Simulation summary

compound, space group, case, measured, method, remark, result
RhZnSn, F-43m, "(110) facet, 6.4 Å thick", -, HSE06, doubtful, DOS within ~0.2 eV of EF 0.633 states/eV per atom
IrRhPd, P-3m1, "(10-10) surface, 4.7 Å film", -, HSE06, -, DOS within ~0.2 eV of EF 0.877 states/eV per atom
TiCoAl, Cmcm, "(001) facet, 10.0 Å thick", -, HSE06, doubtful: it includes the strain energy of another functional's geometry, surface formation energy 2.25 J/m²
Zr4RhGa, I422, "V_Rh (q = 0) center, 24-atom supercell", -, r²SCAN, -, average outward movement of the atoms coordinating the defect site 0.006 Å; maximum change in position of a host atom 0.030 Å
AsSe2, -, "V_Se (q = 0) center (next to 1 As) in a sheet, 30-atom supercell", -, r²SCAN, doubtful, CBM depth below vacuum 3.94 eV
Cd4SSe3, C2/m, "neutral S vacancy, 32-atom cell", -, r2SCAN+D3(BJ)-ATM, -, DOS within ~0.4 eV of EF 0.110 states/eV per atom
ZrS2Br2, P-1, -, -, PET-OMAD-S+D3(BJ) (machine-learned potential), -, mean atomic volume 23.7 Å3/atom
ScTi3Co16Au4, P-43m, -, -, r²SCAN, doubtful, mean atomic volume 12.9 Å3/atom
SbAlTe3, P21/m, "(010) facet, 8.1 Å thick", -, r²SCAN, -, surface formation energy 0.08 J/m²
Co4GaAl3, Pmmm, "neutral Co vacancy (next to 4 Al and 4 Ga), 32-atom cell, from the pure elements", -, AM05, doubtful: it includes the strain energy of another functional's geometry, defect formation enthalpy ΔHf 0.88 eV
Li2ThTl2S4, C2/m, "Sb_S center (next to 1 Li), 1 of 16 replaced", -, GGA-PBEsol, -, substitution energy E_sub 3.08 eV
Sc2GeTe4, I-4m2, "(100) facet, 8.7 Å thick", -, r²SCAN, -, surface formation energy 0.30 J/m²
corundum-type titanium sesquioxide, R-3c, -, "a = 5.148, c = 13.63 Å (corundum type), density 4.58 g/cm³ (corundum type, 298 K)", GGA-PBEsol, -, a-axis length 5.040 Å; unit cell dimension c 13.87 Å; ρ_calc 4.692 g cm⁻³; ⟨dNN⟩ 1.999 Å; average bond length from Ti to its 6 closest atoms 2.026 Å
TiTa4Mo5, P4/mmm, "(110) facet, 9.0 Å thick", -, PET-OMAD-S (machine-learned potential), -, surface formation energy 2.75 J/m²
YNi3Si3, I4/mmm, "Cu_Ni center (5-fold site), 1 of 12 replaced", -, HSE06, -, DOS within ~0.4 eV of EF 0.280 states/eV per atom
Hf5IrGa2, Fmmm, -, -, MS-B86bl, -, DOS within ~0.4 eV of EF 1.000 states/eV per atom